DFT results

When the N–Zn complex (N_O–Zn_Ga) in beta-Ga2O3 (charge state +2, 4-fold coordinated Ga site and 3-fold coordinated O site, C1 symmetry) is calculated with r2SCAN, the N-O bond distance at the defect site is 1.275 Å and the net μ_spin is 2 Bohr magnetons. We ran r2SCAN on an O vacancy with added N near the interface of amorphous HfO2 on amorphous InGa3Zn2O8 (1.0 Å into the amorphous HfO2 from interface 1) (remark: one site in one model; one charge is only metastable; the defect moves or rebonds away from this site; includes a wider rearrangement of the stack; the same calculation in HSE06 missed its lab check) and found that its Et − Ev (+4/+3), a-InGa3Zn2O8 is 1.83 eV. We ran r2SCAN+rVV10 with HSE06 band edges on Mn at the Al position in ordered AlSb0.5As0.5 (#115) (ordered phase of the alloy, optimal growth conditions for incorporation, chemical potentials of -0.43 eV (Mn) and -0.3 eV (Al) relative to their elemental references) (remark: not checked against measurements) and found that its formation energy (charge 0, Fermi level at VBM) is 1.03 eV, its formation energy (charge -1, Fermi level at VBM) is 1.61 eV and its ΔHf (EF = E_VBM + Eg/2) is 0.95 eV. We ran r2SCAN on an O atom (bonded to 3 In; 1.54 Å from the defect) at interstitial H (charge -1; as a hydroxyl; nearest metals Ga at 2.3 Å, In at 2.7 Å, In at 2.8 Å, In at 2.9 Å and In at 3.1 Å) in a-In-Ga-O (cation ratio In:Ga = 3:1) (remark: such values missed their lab check; a learned potential made the glass; metals trap two of the electrons, and in HSE06 such forms are almost never as stable as charge +1; includes a lasting rearrangement of the glass) and found that its ¹⁷O quadrupolar coupling constant C_Q is 4.73 MHz and its quadrupolar asymmetry is 0.82. We ran rev-vdW-DF2 on the reaction SiH2Cl2* → SiH2Cl* + Cl* on Si-terminated Mo3Si(110) precovered with 8.9 Si per nm² (1.35 nm² cell) and found that its Cl-Si separation at the saddle point for the dissociating bond is 2.35 Å, its magnitude of the imaginary vibrational wavenumber at the saddle point, slab kept rigid is 124 1/cm, its net charge on the adsorbate at the saddle point (Bader partitioning) is -0.23 e and its ZPE difference between transition state and initial state is -0.03 eV. We ran ωB97X-D3(BJ) on gaseous SnH3(hmds) (name: (bis(trimethylsilyl)amido)trihydridotin) and found that its energy of zero-point vibrations is 6.853 eV. When an O atom (neighbours Zn at 1.90 Å (which has 4 O), Zn at 1.95 Å (4 O), In at 2.20 Å (5 O), In at 2.32 Å (6 O); 2.52 Å from the defect) at an O vacancy with one H 3.4 Å away (charge -1; as H on metal; the missing O was bonded to 1 In, 1 Ga and 2 Zn; the metals nearest to the vacant site are In at 1.4 Å, In at 2.1 Å, In at 2.1 Å, Zn at 3.0 Å and Ga at 3.4 Å) in amorphous In-Ga-Zn oxide (In:Ga:Zn = 4:2:3) is calculated with r2SCAN (remark: such values missed their lab check; a learned potential made the glass; metals trap two of the electrons, and in HSE06 such forms are almost never as stable as charge +1), the ¹⁷O quadrupolar coupling constant C_Q is -1.79 MHz and the quadrupolar asymmetry is 0.30. We ran PBEsol on the close-packed ledges of alternating A and B character on the (0001) surface plane of Co (#194) ((01-16) vicinal, Lt = 6.4 Å, two inequivalent monolayer steps in alternation, unreconstructed, Co with coordination number 11 inside 2.92 Å) and found that its outward displacement from the bulk position normal to the vicinal surface is 0.04 Å, its average change from bulk in the lengths of bonds to neighboring atoms is -0.3 %, its centre of the occupied d band (εd − EF) is -2.16 eV and its atomic magnetic moment is 1.58 Bohr magnetons. When an In atom (neighbours O at 2.08, 2.13, 2.17 and 2.20 Å; H at 1.86 Å; nearest metal In at 3.15 Å; 1.86 Å from the defect) at an O vacancy holding one H (charge +1; as H on metal; the missing O was bonded to 3 In; nearest metals In at 2.0 Å, In at 2.0 Å, In at 2.2 Å, Zn at 3.3 Å and In at 3.6 Å) in a-In-Zn-O (cation ratio In:Zn = 5:1) is calculated with HSE06 ΔSCF on r2SCAN geometries (remark: not checked against measurements; a learned potential made the glass; without the cell's charged background, about 0.2 eV higher per unit of positive charge), the In 3d BE shift vs. mean In BE of the defect-free film is 0.47 eV. When the ligand transfer F* + SiHCl(CH3)2 → Cl* + SiHF(CH3)2, which hands Cl to a top Li atom (originally bonded to 5 F) on LiF(100) (1.18 nm² slab cell) is calculated with r2SCAN+rVV10 (remark: not checked against measurements), the adsorption energy E_ads prior to reaction, with negative values for exothermic adsorption is -0.37 eV, the ΔE from separated reactants to adsorbed products, prior to desorption is 0.48 eV and the net reaction energy including product desorption, relative to the separated reactants, for the lowest-energy surface form found is -0.10 eV. When an O atom (neighbours Zn at 1.90 Å (which has 4 O), Zn at 1.92 Å (4 O), Zn at 2.01 Å (4 O), Zn at 2.06 Å (5 O)) in a-In-Zn-O (cation ratio In:Zn = 1:3) (melt-quench model no. 5, without defects, 1 eV smearing, energy calibration from the experimental ZnO peak position) is calculated with r2SCAN with a full core hole (remark: not checked against measurements; a learned potential made the glass), the O K-edge XANES peak height (absolute cross section, peak 1 of 3) is 1.27 Mb, the σ_peak (O K-edge, 2nd of 3 peaks) is 0.59 Mb and the O K-edge absorption cross section at the 3rd of 3 peaks is 0.49 Mb. We ran r2SCAN + one-dimensional multiphonon theory with HSE06 coupling on the C–H complex (C_O–H_i) in ordered Hf0.5Zr0.5O2 (#7) (on the O sublattice with 2 Hf and 2 Zr neighbours, average bond length 2.19 Å, total magnetization 1 μB for q = -2 and 0 μB for q = -3, in a metastable structure at q = -2) (remark: one charge is never the lowest (negative U); such values missed their lab check badly, and real capture can be far faster) and found that its electron trapping cross-section at room temperature, direct multiphonon mechanism, trap charge -2 before capture is 3.3e-23 cm². When an isolated Pb adatom on Pt(100) is calculated with transition-state theory on r2SCAN+rVV10 (remark: this method missed its lab check on barriers), the hop frequency per pathway in the easiest direction at 25 °C is 28 s⁻¹, the hop frequency per pathway in the easiest direction at 100 °C is 4000 s⁻¹, the hop frequency per pathway in the easiest direction at 250 °C is 1.1e+06 s⁻¹ and the hop frequency per pathway in the easiest direction at 400 °C is 2.6e+07 s⁻¹. We ran LAK on r2SCAN geometries on an O atom (bonded to 1 In, 1 Ga and 2 Zn; 3.58 Å from the defect) at interstitial H (charge -1; as H on metal; nearest metals Zn at 1.6 Å, Ga at 1.7 Å, Zn at 3.0 Å, Ga at 3.2 Å and In at 3.3 Å) in a-InGaZnO4 cooled at a rate of 3 × 10¹² K/s (remark: such values missed their lab check; a learned potential made the glass; usually not the lowest form at this charge; the sign means little, as η is near 1) and found that its ¹⁷O quadrupolar coupling constant C_Q is 2.83 MHz. When an In atom (with a share of the trapped electrons; neighbours O at 2.10, 2.10, 2.29, 2.42 and 2.51 Å; nearest metal In at 2.88 Å; 3.04 Å from the defect) at interstitial H (charge -1; as a hydroxyl; nearest metals Ga at 2.5 Å, In at 2.6 Å, In at 2.7 Å, In at 3.0 Å and In at 3.2 Å) in a-InGaZnO (In:Ga:Zn = 2:3:1) is calculated with HSE06 ΔSCF on r2SCAN geometries (remark: not checked against measurements; a learned potential made the glass; it may ionize in a larger cell; metals trap two of the electrons, and in HSE06 such forms are almost never as stable as charge +1; without the cell's charged background, about 0.2 eV higher per unit of positive charge), the In 3d BE shift vs. mean In BE of the defect-free film is -0.67 eV. We ran PW6B95-D3(BJ)//ωB97X-D3(BJ) on the gas-phase insertion AlH(CH3)2 + SiHCl → AlH(SiHClCH3)(CH3) (remark: an atom bridges the metal and another atom in the product) and found that its ΔH_rxn at 298 K is -194.7 kJ mol⁻¹.